According to optB88-vdW//rev-vdW-DF2, splitting of chemisorbed SiF₂I into adsorbed SiFI and a fluorine adatom on Si-terminated Mo₃Si(110) (remark: not checked against measurements) has a reaction energy (each species adsorbed separately) of 0.45 eV. At the LC-ωPBE-D3(BJ)/SMD//B3LYP-D4 level, the aqueous cleavage of the Si-O bond of SiF3-OSi(CH3)3 (a cluster model of a silylated oxide or low-k film) by water (helped by H3PO4) (3 additional explicit H₂O, etchant at 1 mol L⁻¹, associative reaction path) (remark: this method missed its lab check; in ωB97M-V/SMD it lies below a neighboring minimum, so is no barrier from that side) shows a Gibbs energy of the second transition state relative to the separated reactants (H transfer, 25 °C) of 20.5 kJ/mol.